DFT results

compound; case; functional; remark; C_Q(⁷¹Ga) [MHz]
low-density amorphous structure of InGaZnO4 at 5.24 grams per cubic centimetre; "Ga atom (bonded to 4 O; 3.11 Å from the defect) at an O vacancy (charge 0; the missing O was bonded to 2 In and 1 Zn; nearest metals In at 1.8 Å, Zn at 2.1 Å, In at 2.5 Å, Ga at 3.1 Å and Ga at 3.6 Å)"; LAK on r2SCAN geometries; "such values missed their lab check; a learned potential made the glass"; 15.8